Computed values

Formula; Symmetry; System; Theory; Remark; ⁹Be isotropic hyperfine interaction constant a [MHz]; Axial hyperfine constant (A∥ − a_iso)/2 of the ⁹Be nucleus [MHz]; ⁹Be nuclear quadrupolar coupling constant C_Q [MHz]; net spin within the atom's Voronoi cell [electrons]
alpha-quartz SiO2; P3221; Be incorporated on the Si sublattice (Be_Si), charge -1, spin 1/2, about C1 symmetry, nucleus: Be with 4 O at 1.55 to 1.65 Å, part of the defect, 1.65 Å from the atom with the most spin; PBEsol on HSE06 geometries; -; 2.93; 0.81; 0.81; -0.007
diamond cubic Si; Fd-3m; substitutional Be dopant (Be_Si), charge -1, spin 1/2, about C3v symmetry, nucleus: Be with 4 Si at 2.20 to 2.37 Å, part of the defect, 2.37 Å from the atom with the most spin; PBEsol on HSE06 geometries; probably depends on the cell's size; -1.51; -1.00; 0.59; 0.073